DFT results

With PBEsol, we obtain for a (11-20)-oriented TlYS2 surface (R-3m, rhombohedral) (4.0 Å thick layer) a calculated Eg (direct) of 2.434 eV.
With r2SCAN, we obtain for titanium digermanide (Immm, orthorhombic) a calculated Eg of 0.00 eV. In the lab, TiGe2 (Fddd) shows a band gap of 0 eV (metallic, no gap).
Calculations on Mg2Cd2CaZnO6 (Cm, monoclinic) with r2SCAN yield a mean atomic volume of 14.1 Å³/atom.
Calculations on the (11-20) surface of 2H-CuScO2 (P63/mmc) (8.1 Å film) with PBE yield an electron affinity χ of 2.11 eV.
With LDA, we obtain for a neutral P-on-Al antisite (site 2 of 5) in GaAl5PAs5 (P3m1) (36-atom cell) a DOS near EF (about ±0.4 eV) of 0.303 states/eV per atom.
Calculations on L11 NiCu with PBEsol yield a lattice constant a of 2.471 Å, a unit-cell parameter c of 12.19 Å, a crystal density of 9.451 g/cm³, a mean nearest-neighbour distance of 2.471 Å and a closest atom–atom distance of 2.471 Å.
With PBEsol, we obtain for ilmenite zinc tin trioxide a static dielectric constant κ of 14.5.
Calculations on GeSi2 (C2/m, monoclinic) with PBE yield a closest contact distance among atoms other than hydrogen of 2.366 Å.
With PBE, we obtain for a (100)-oriented monoclinic AlGaO3 surface (5.2 Å thick layer) a valence band maximum below the vacuum level of 6.72 eV.
Calculations on a neutral C interstitial in TaWMo2N4 (P3m1) (32-atom cell) with LDA yield a DOS near EF (about ±0.4 eV) of 0.341 states/eV per atom.
With PBEsol, we obtain for neutral H in an interstitial position (H_i) in tetratantalum hafnium pentacarbide (C2/m, monoclinic) (calculated in a cell of 30 atoms) a maximum host-atom displacement of 0.120 Å.
With PBE, we obtain for a neutral N monovacancy (V_N) (site 3 of 16) in Si9Ge3N16 (P1, triclinic) (calculated in a cell of 28 atoms) an average outward displacement of the defect's nearest neighbors of -0.036 Å and a maximum host-atom displacement of 0.166 Å.